First-principles data

Calculations on MoSTe [R3m] (at 2 GPa) with PBE+D2 yield an electron effective mass of 0.59 m_e. With DFT-PBEsol, we obtain for a sheet of InS (+3.2% uniaxial strain in its plane, at right angles to a shortest lattice vector) (remark: doubtful) a hole mass (harmonic mean over directions) of 3.410 m_e. Calculations on Cd4SeTe3 [Pm] with PET-OMat-S (machine-learned potential) yield a volume of 34.7 Å³/atom. Calculations on Ba$_2$O$_9$SrTi$_3$ [P4/mmm] with PBE0 yield a theoretical band gap of 3.88 eV.